Calculated properties

Crystal & Space group & System & Functional & Remark & Result \\
\hline
Pt2B2N & I4/mmm & (114) surface & PBE & - & γ_surf 1.1 J/m² \\
orthorhombic chromium oxybromide (CrOBr) & Pmmn, orthorhombic & - & r²SCAN+rVV10 & - & formation energy -1.8 eV per atom \\
monoclinic PaTe3 & P21/m, monoclinic & - & the Hubbard-I limit (on PBEsol, with multiplets scaled as the lanthanides' are) & - & valency of the f-element ion within the Hubbard-I approximation 4; Hubbard-I charge-transfer energy ΔCT (filled bands → f shell) 2.1 eV \\
SnSe with 35% SnS, doped with 10^17 cm⁻³ Na, grown at 360 °C with anion share 1 & - & - & VASP (PBEsol with hybrid band edges) & an upper limit & log10 of the compensating charge concentration in cm⁻³ 12 \\
orthorhombic tungsten dioxydibromide (WO2Br2) & Pmc21, orthorhombic & - & HSE06 & - & calculated band gap 2.0 eV \\
CsCl-type AgLa & - & - & PBE & - & net magnetization 0.0 μ_B/atom \\
ScCu2 & I4/mmm & (110) surface & r²SCAN & - & WF 3.9 eV \\
tetragonal zircon bismuth vanadate & I41/amd, tetragonal & - & r²SCAN & - & calculated band gap 2.9 eV \\